crystal, symmetry, case, theory, remark, result
InAlPSb, "P21/m, monoclinic", -, DFT (LDA), -, average DOS within approximately ±0.4 eV of the Fermi level 0.340 states/eV per atom
Co8Ga, "I4/mmm, tetragonal", -, DFT-PBEsol, -, average DOS within approximately ±0.4 eV of the Fermi level 1.060 states/eV per atom; spin polarization near the Fermi level -50.05 %; largest local magnetic moment (spin contribution) 1.514 μ_B
YRh2Sn, "I4/mmm, tetragonal", "In-for-Sn substitution (In_Sn), substituted fraction x = 1/8", OFR2, -, average DOS within approximately ±0.4 eV of the Fermi level 0.436 states/eV per atom
MnFeCo3Ni3, "Pmmm, orthorhombic", "vanadium-for-Mn substitution, substituted fraction x = 1/4", DFT (LDA), doubtful, average DOS within approximately ±0.4 eV of the Fermi level 1.225 states/eV per atom; spin polarization near the Fermi level -17.70 %; net magnetic moment of the simulation cell (spin only) 40.69 μ_B; largest local magnetic moment (spin contribution) 2.840 μ_B
Y2Fe2In, P2/m, -, DFT (LDA), -, average DOS within approximately ±0.4 eV of the Fermi level 0.940 states/eV per atom
Sc3Zn2Ga, "P-3m1, trigonal", "neutral Zn-on-Ga antisite (Zn_Ga), 36-atom supercell", DFT-PBEsol, -, average DOS within approximately ±0.4 eV of the Fermi level 0.748 states/eV per atom
Ta13Cr3, "Amm2, orthorhombic", -, DFT-r2SCAN, -, average DOS within approximately ±0.4 eV of the Fermi level 1.148 states/eV per atom
PtPdNi3, "C2/m, monoclinic", -, AM05, -, average DOS within approximately ±0.4 eV of the Fermi level 1.528 states/eV per atom; spin polarization near the Fermi level -54.63 %; largest local magnetic moment (spin contribution) 0.788 μ_B